DFT results

compound & space group & functional & magnetic moment per atom [μB per atom] \\
\hline
ordered Mg$_{0.75}$Cd$_{0.25}$Se & Pm$\bar{3}$m & r2SCAN+rVV10 & 0.0 \\
YTiNi & P4/nmm & r2SCAN meta-GGA & 0.0 \\